Calculated properties

compound & space group & method & reflectivity (450 nm) [%] & reflectivity (550 nm) [%] & reflectivity (633 nm) [%] & reflectivity (650 nm) [%] \\
\hline
ordered CaMg₀.₇₅Zn₀.₂₅ & P4/mmm & DFT (r2SCAN) & 57 & 59 & 60 & 61 \\